Computed values

Compound, Symmetry, System, Functional, Remark, Result
LiBaBi, P4/nmm, -, hybrid DFT (HSE06), -, calculated widest gap in the density of states around EF 0.663 eV; calculated ε(lowest unoccupied) − ε(highest occupied) 0.663 eV
Ni3Sn2Sb, Cmcm, -, PBEsol+DMFT, -, maximum long-time d-shell magnetic moment in the paramagnetic phase 0.052 μB; maximum equal-time d-shell moment 0.969 μB; effective mass enhancement 1.226
HfSnS₃Se, Imm2, "Br_{S} (site 1 of 3), 1 in 12", hybrid DFT (HSE06), -, calculated widest gap in the density of states around EF 0.804 eV; calculated ε(lowest unoccupied) − ε(highest occupied) 0.000 eV
ordered ZnSe₀.₅Te₀.₅(110) slab, I-42d, 10.4 Å film, SOGGA, -, VBM depth below vacuum 5.4 eV
Sc6CuAuAl4, I4/mmm, -, DFT (LDA), -, N(E) within ~0.4 eV of EF 0.744 states/eV per atom
AsS2, C2, "sheet, 3 layers", r2SCAN+D3(BJ)-ATM, -, VBM depth below vacuum 5.8 eV
Ti₄VGa₃(101) slab, I4/mcm, 11.0 Å film, DFT (PBEsol), -, magnetic moment per atom 0.1 Bohr magnetons per atom
Zr₂NbAu(110) slab, P4/mmm, 9.7 Å film, DFT (LDA), doubtful: it includes the strain energy of another functional's geometry, surface energy per unit area 1.9 J/m^2